Computed values

HSE06+D3(BJ) predicts that a near-interface oxygen interstitial in a-Al2O3/ML-MoS2 (0.4 Å into the monolayer MoS2 from interface 1, bonded to 1 S at charge 0, bonded to 2 Al + 1 H at charge -2) (remark: one site in one model; the defect moves or rebonds away from this site; its depth differs with its charge) has a net spin magnetic moment in charge state -1 of 1 Bohr magnetons, a d(O–H), shortest bond of the O atom, q = -1 of 0.964 Å, a net atomic charge on the O atom from IAO population analysis, charge state -1 of -0.56 e and a Hirshfeld spin population of the most spin-polarized atom, O, charge state -1 of 0.53 Bohr magnetons.
HSE gives interstitial H near the interface of nitrided SiO2 on Si0.75Ge0.25(110) strained to Si (9.5 Å inside the Si0.75Ge0.25 from interface no. 1, bonded to 2 Si for the +1 charge state, to 1 Si for the -1 charge state) (remark: one site in one model) a net spin magnetic moment in charge state -1 of 0.00 Bohr magnetons, a d(H–Si), shortest bond of the H atom, q = -1 of 1.635 Å and a net atomic charge on the H atom from IAO population analysis, charge state -1 of -0.23 e.